DFT results

formula; space group; system; functional; remark; result; experiment
Ni2Fe2Mn3; Imm2, orthorhombic; under an applied pressure of 20 GPa; MACE-MPA-0 (machine-learned potential); -; mean atomic volume 10.1 Å3/atom; -
ZnTiO3; R-3; R-3 order with 38% unlike pairs; r2SCAN; -; calculated energy gap 2.65 eV; ZnTiO3 (cubic): optical gap = 3.36 eV (direct Tauc plot, phase assigned within multiphase powder, diffuse reflectance Tauc plot)
M'-LuTaO4; P2/c; -1% biaxial strain in the (100) plane; HSE06; -; calculated lowest direct band-gap energy E_dir 5.978 eV; -
Al3Se2; R-3m; -; HSE03; -; mean density of states in a window of roughly ±0.2 eV centred on E_F 0.259 states/eV per atom; -
GdNi2P2; I4/mmm; -; PBEsol; -; net magnetic moment μ 1.38 μB/atom; -
BiNiNb2; P21/m, monoclinic; ε_biax = +1% in the (010) plane, all other strains zero; HSEsol+SOC; -; "mean density of states in a window of roughly ±0.2 eV centred on E_F 0.534 states/eV per atom; total energy per atom referenced to zero strain 3.453 meV per atom; average of the two in-plane principal stresses (tension taken as positive) 2.999 GPa"; -
Pd2FeSe2; Ibam, orthorhombic; under uniaxial strain of -1.6% in the [010] direction; HSE06; -; net magnetic moment μ 0.45 μB/atom; -
SnGe2Si3N8; Cc, monoclinic; -; GW (G0W0 from PBEsol); -; calculated lowest direct band-gap energy E_dir 4.324 eV; -
Sn2La2O7; Fd-3m, cubic; -3% strain along [001], no Poisson relaxation; WC; -; electron band mass 0.33 m_0; -
1T-TaS2; -; under uniaxial strain of -2.25% in the [11-20] direction; r2SCAN+D3(BJ); -; "mean density of states in a window of roughly ±0.2 eV centred on E_F 0.476 states/eV per atom; mean Fermi speed 5.557 10⁵ m/s; total energy per atom referenced to zero strain 5.316 meV per atom; σ_uniaxial (tensile > 0) -3.948 GPa"; -
SF6; Im-3m, cubic; under an applied pressure of 6 GPa; r2SCAN; doubtful; directional harmonic mean hole mass ⟨1/m_h*⟩⁻¹ 4.877 m_0; -
Al6CoGe2; P-6, hexagonal; -; MACE-MPA-0 (machine-learned potential); doubtful: a label or description may not fit the structure that was computed; configurational energy relative to the ordered P-62m structure containing 50% unlike pairs 78.52 meV per atom; -
Ti5Ir; Cmmm; -; PBEsol; -; minimum optical phonon frequency ω_min at the Γ point (imaginary modes negative) -48.70 1/cm; -
C7H7NO2Se4; P21/c; -; revM06; -; calculated energy gap 3.83 eV; -
hexagonal close-packed Al; -; under an applied pressure of 5 GPa; AM05; doubtful: it includes the strain energy of another functional's geometry; relative enthalpy ΔH vs. the body-centered cubic structure -74.52 meV per atom; -
Ir2VTiY; I-4m2, tetragonal; in the unit cell of YTiNbIr2; HSE03; -; mean density of states in a window of roughly ±0.2 eV centred on E_F 0.561 states/eV per atom; -
VZrHfS6; Cm, monoclinic; magnetic moments reversed on every other (110) plane; r2SCAN+D3(BJ); -; mean atomic volume 21.1 Å3/atom; -
CI3F3Si; C2/m, monoclinic; under an applied pressure of 1.5 GPa; DD-RSH-CAM; -; calculated energy gap 5.15 eV; -
AlW2C; P63/mmc, hexagonal; -; PET-MAD-S 1.6 (machine-learned potential); -; mean atomic volume 13.2 Å3/atom; -
BaSb3; P21/c, monoclinic; (001) in-plane biaxial strain of -2.4%; HSE06; -; "calculated lowest direct band-gap energy E_dir 1.048 eV; total energy per atom referenced to zero strain 5.990 meV per atom; average of the two in-plane principal stresses (tension taken as positive) -1.081 GPa"; -
PdErO2; R-3m, rhombohedral; -; PBEsol; -; mean atomic volume 15.1 Å3/atom; -
Ag2Te3; Immm; -; MGGAC; -; mean density of states in a window of roughly ±0.2 eV centred on E_F 0.248 states/eV per atom; -
Ni6Pd5Pt; Pmm2, orthorhombic; -; PBEsol; -; mean atomic volume 12.7 Å3/atom; -
Ru2MnMg; R-3m, rhombohedral; -; r2SCAN; -; mean atomic volume 13.8 Å3/atom; -